Computed values

When one Cu atom filling a single Si vacancy 2.6 Å beneath the Si/Ti-terminated (0001) facet of Ti5Si3 is calculated with rev-vdW-DF2, the Δz of Cu from the topmost clean-surface atoms (positive outward) is -2.59 Å, the Cu displacement from the ideal lattice site is 0.07 Å, the d_min(Cu–Ti) is 2.50 Å, the d_min(Cu–Si) is 2.93 Å, the Bader charge of the copper atom is -1.33 e and the largest atomic displacement in the host lattice is 0.14 Å.